Ca2LaAl (P4mm)
functional: r2SCAN meta-GGA
bandwidth of hyperbolic dispersion: 0.00 eV
avg. Im ε_inter for λ from 800 to 2500 nm: 48